DFT results

Calculations on the H-transfer step from adsorbed AlH3Br to the Mo(110) surface, AlH3Br* → AlH2Br* + H* with rev-vdW-DF2 yield an Al-H bond length in the transition state (breaking bond) of 2.29 Å, a rigid-slab imaginary frequency at the first-order saddle point, given as a positive number of 606 cm^-1, a net adsorbate charge at the transition state from Bader analysis of -0.82 e and a ZPE correction to the forward barrier of -0.02 eV.